Q: What does HISS give for InGaAl4N2As4 (Cm)?
A: The computed band gap is 0.00 eV.

Task: estimate the mTASK result for AgHg2GaS4 (I-42m).
Answer: hole mass (harmonic mean over directions) 0.502 m_e

Q: What does PET-MAD-S 1.6 (machine-learned potential) give for Mg6AlSn (Amm2)?
A: The volume is 21.7 Å³ per atom.

Task: estimate the GGA-PBEsol result for L12 TaRh3.
Answer: density of states within about 0.2 eV of the Fermi level 0.518 states/eV per atom and mean Fermi velocity 5.381 10⁵ m/s

Task: estimate the AM05 result for Cu2ZnGeS2Te2 (Fmm2) (at 4 GPa).
Answer: computed band gap 0.00 eV

Task: estimate the PET-OMat-S (machine-learned potential) result for SrTiP2O8 (C2/m).
Answer: lowest optical phonon at the zone centre (negative if imaginary) 20.72 cm⁻¹

Task: estimate the GGA-PBEsol result for Eu2Ag2Al (Immm) (remark: doubtful).
Answer: density of states within about 0.2 eV of the Fermi level 1.357 states/eV per atom

Q: What does DFT-LDA give for MgHgTeSe (Cm)?
A: The formation energy is -0.62 eV per atom.